Ba4SnTe5 (I4); r2SCAN+rVV10; one-dimensional rms displacement of Ba atoms at 298 K: 0.120 Å; one-dimensional rms displacement of Sn atoms at 298 K: 0.166 Å; one-dimensional rms displacement of Te atoms at 298 K: 0.125 Å